Calculations on tetragonal ZrTa2Fe3 in P4/mmm with PBEsol yield an elastic constant C13 of 156.2 GPa, an elastic constant C33 of 284.0 GPa, an elastic constant C44 of 55.94 GPa, a largest spin moment on one atom of 0.888 μB, a Poisson's ratio (Hill average) of 0.358 and a longitudinal speed of sound in a polycrystal of 4.959 km/s.
With HSE06, we obtain for hexagonal AuSi in P63/mmc an elastic constant C13 of 74.04 GPa, an elastic constant C33 of 227.7 GPa, an elastic constant C44 of 10.79 GPa, a Poisson's ratio (Hill average) of 0.419, a longitudinal speed of sound in a polycrystal of 3.660 km/s and a transverse speed of sound in a polycrystal of 1.368 km/s.
Calculations on VCo2Pb in Fm-3m with HSE12s (remark: doubtful) yield an elastic constant C13 of 68.97 GPa, an elastic constant C33 of 72.46 GPa and an elastic constant C44 of 69.23 GPa.
Calculations on tetragonal Pd2AgGe in P4/mmm with PBEsol yield an elastic constant C13 of 151.4 GPa, an elastic constant C33 of 189.9 GPa, an elastic constant C44 of 59.02 GPa, a Poisson's ratio (Hill average) of 0.385, a longitudinal speed of sound in a polycrystal of 4.462 km/s and a transverse speed of sound in a polycrystal of 1.931 km/s.
Calculations on MgIr2CoC in P4/mmm with r²SCAN yield an elastic constant C13 of 107.4 GPa, an elastic constant C33 of 310.6 GPa, an elastic constant C44 of 64.56 GPa, a largest spin moment on one atom of 1.616 μB, a Poisson's ratio (Hill average) of 0.292 and a longitudinal speed of sound in a polycrystal of 5.403 km/s.
With r²SCAN, we obtain for tetragonal ordered Mg0.6Hg0.4S in I-4m2 (on the lattice of Mg3Hg2Se5) an elastic constant C13 of 22.34 GPa, an elastic constant C33 of 45.96 GPa, an elastic constant C44 of 26.54 GPa, a Poisson's ratio (Hill average) of 0.233, a longitudinal speed of sound in a polycrystal of 3.873 km/s and a transverse speed of sound in a polycrystal of 2.286 km/s.
With r²SCAN, we obtain for Fe5BGe2 in I4/mcm an elastic constant C13 of 84.76 GPa, an elastic constant C33 of 284.7 GPa, an elastic constant C44 of 54.53 GPa, a largest spin moment on one atom of 2.467 μB, a Poisson's ratio (Hill average) of 0.293 and a longitudinal speed of sound in a polycrystal of 5.356 km/s.
With HSE06, we obtain for tetragonal VAl2 in I4/mmm (remark: not the ground state) an elastic constant C13 of 85.11 GPa, an elastic constant C33 of 165.5 GPa, an elastic constant C44 of 102.7 GPa, a largest spin moment on one atom of 1.011 μB and a Poisson's ratio (Hill average) of 0.301.